Computed values

Q: What does DFT (r2SCAN) give for SrInSn in P6_3/mmc?
A: The formation energy from the elements is -0.63 eV atom⁻¹.

Q: What does DFT (r2SCAN) give for LiMnCoGe in F-43m?
A: The largest atomic magnetic moment is 3.48 Bohr magnetons, the μ_0M_s is 0.74 T, the abs((N_↑ − N_↓)/(N_↑ + N_↓)) at EF is 89 % and the energy change from FM to the most stable non-FM ordering is 20 meV per magnetic atom.

Task: estimate the hybrid DFT (HSE06) result for Ca3N2 in R-3c.
Answer: formation energy from the elements -0.73 eV atom⁻¹
In the lab, Ca3N2 (Ia-3) shows a formation enthalpy of -103.2 kcal/mol.

Task: estimate the r²SCAN+U result for AgFeCrF7 in Cc.
Answer: V/N 12.8 Å³/atom

Q: What does DFT (LDA) give for Ru2CrSi in Fm-3m?
A: The mass per unit volume is 9.56 g/cm^3.

Task: estimate the DFT (r2SCAN) result for tetragonal rubidium hexaiodotellurate(IV).
Answer: total magnetic moment per atom 0.00 μ_B/atom

Q: What does hybrid DFT (HSE06) give for CdBe3Te4 in I-42m?
A: The calculated band gap is 2.73 eV.

Q: What does DFT (r2SCAN) give for Sr4Co2Fe2O11 in Immm?
A: The formation energy from the elements is -2.18 eV atom⁻¹.

Q: What does DFT (PBE) give for LaRhSn2 in Cmcm?
A: The mass per unit volume is 8.29 g/cm^3, the energy relative to competing phases is 14 meV per atom, the cohesive energy per atom is 4.83 eV atom⁻¹ and the DOS at the Fermi level is 0.40 per eV per atom.

Task: estimate the DFT (r2SCAN) result for Nb2CrB6 in P6/mmm.
Answer: V/N 8.8 Å³/atom

Q: What does r²SCAN+U give for Zn2V3F13 in R-3m?
A: The calculated Eg (direct) is 1.58 eV.

Q: What does r²SCANh give for LiBi2O2Br3 in I4/mmm?
A: The calculated Eg (direct) is 2.62 eV and the mass per unit volume is 6.70 g/cm^3.

Q: What does DFT (r2SCAN) give for B3O4F in Pnma?
A: The calculated band gap is 7.47 eV.

Q: What does DFT (PBE) give for Ho4GeO4 in Cmmm (remark: 4f moments left out)?
A: The total magnetic moment per atom is 0.00 μ_B/atom.

Task: estimate the DFT (r2SCAN) result for Na2EuSiO4 in I-42m.
Answer: total magnetic moment per atom 0.88 μ_B/atom

Q: What does DFT (PBE) give for BaMg(SO4)2 in C2/m?
A: The mass per unit volume is 3.34 g/cm^3, the energy relative to competing phases is -8 meV per atom and the cohesive energy per atom is 4.96 eV atom⁻¹.

Q: What does r²SCAN+rVV10 give for MnNi6GeTe in Amm2 (remark: the magnetic order is undecided)?
A: The total magnetic moment per atom is 0.00 μ_B/atom.

Q: What does DFT (r2SCAN) give for MnAg11O2 in P-3m1?
A: The energy change from FM to the most stable non-FM ordering is -46 meV per magnetic atom.

Task: estimate the DFT (r2SCAN) result for tetragonal γ-lithium aluminium oxide.
Answer: G 55 GPa and Young's modulus of elasticity 139 GPa

Task: estimate the DFT (PBE) result for AgAuF7 in Imma.
Answer: largest atomic magnetic moment 0.22 Bohr magnetons, μ_0M_s 0.00 T and energy change from FM to the most stable non-FM ordering -11 meV per magnetic atom

Task: estimate the r²SCAN+rVV10 result for K2Ti3O7 in P21/m.
Answer: total magnetic moment per atom 0.00 μ_B/atom

Task: estimate the G₀W₀@r²SCAN (with r²SCAN's spin-orbit coupling added) result for NaLuO2 in Fd-3m.
Answer: calculated lowest direct energy gap at the G0W0 level including spin–orbit interaction 6.23 eV and calculated ΔEg (direct minus fundamental, SOC-corrected G0W0) 0.00 eV

Task: estimate the DFT (r2SCAN) result for Ti2NiPd in Pmm2 (remark: the magnetic order is undecided).
Answer: largest atomic magnetic moment 0.28 Bohr magnetons, μ_0M_s 0.00 T, abs((N_↑ − N_↓)/(N_↑ + N_↓)) at EF 0.0 % and energy change from FM to the most stable non-FM ordering -0.9 meV per magnetic atom

Task: estimate the DFT (PBE) result for Cu2MgZrSe4 in I-42m.
Answer: V/N 24.6 Å³/atom